Compound & Symmetry & Case & Functional & Result \\
\hline
intermetallic CuW3 & Fm-3m, no. 225 & - & RPBE & volume per atom 15.4 A^3/atom \\
cadmium zinc telluride (Cd2ZnTe3) & I-4m2, no. 119 & -3% axial strain along [001] at fixed cross-section & bond-order (force field) & wavenumber of the lowest-lying optical phonon at the Brillouin zone centre (negative if imaginary) 59.94 1/cm \\
ordered NiGe0.5Si0.5 & Pmn2_1, no. 31 & [001] axis strained uniaxially by +0.75% & GGA-PBEsol & N(E) within ~0.2 eV of EF 0.299 states/eV per atom; energy difference ΔE with respect to the unstrained lattice 0.271 meV per atom; uniaxial stress (tension positive) 0.763 GPa \\
PtPN3 & Amm2, no. 38 & - & GGA-PBEsol & volumetric mass density 5.822 g/cc; mean nearest-neighbour (NN) spacing 1.710 angstrom; a-axis lattice constant 2.835 angstrom; unit-cell parameter b 5.243 angstrom; average distance from the Pt site to its 5 nearest neighbors 2.125 angstrom \\